H-terminated Ge(100)-(2×1) (one H per dimer atom), etch step (*Ge)2(*GeH)GeH + CF2(g) → (*Ge)(*GeH)GeH-CF2-*Ge (CF2 inserting into the Ge-Ge back bond), supercell cross-section 1.28 nm² by transition-state theory on HSE06-D3(BJ)//r2SCAN+rVV10 (remark: r2SCAN+rVV10 missed its lab check on barriers) -> log10(r/s⁻¹) for barrier crossing per vacant site from the gas at 1 Torr and 25 °C -7.3, log10(r/s⁻¹) for barrier crossing per vacant site from the gas at 1 Torr and 250 °C -3.8, log10(r/s⁻¹) for barrier crossing per vacant site from the gas at 1 Torr and 600 °C -1.7, decadic logarithm of the barrier-crossing rate constant in s⁻¹ from the adsorbed state at 25 °C 0.8, decadic logarithm of the barrier-crossing rate constant in s⁻¹ from the adsorbed state at 250 °C 5.2
O diffusion along the Σ13 (31-40)[0001] symmetric tilt grain boundary in hcp Ru by DFT (PBEsol) (remark: the same calculation in r2SCAN missed its lab check) -> energy of O in the substitutional position above its ground-state configuration there 0.70 eV, ΔE(O_i) relative to the most stable O state there 0.00 eV